cubic BN (F-43m) doped with S on 3.12% of the N sites (2.7×10²¹ cm⁻³), periodic array of neutral dopants, at the undoped r2SCAN lattice, no spin-orbit coupling | HSE06 on r²SCAN geometries (remark: not checked against measurements) | average energy of the resonant S d level in the conduction band (VBM = 0) 7.98 eV | lowest energy of the sulfur d level in the conduction band, referenced to the top of the valence band 7.93 eV | highest energy of the S d manifold in the CB relative to the VB edge 8.03 eV | S d-level occupancy (level in the CB) 0.0 % | S contribution to the S d-derived level in the conduction band 29 %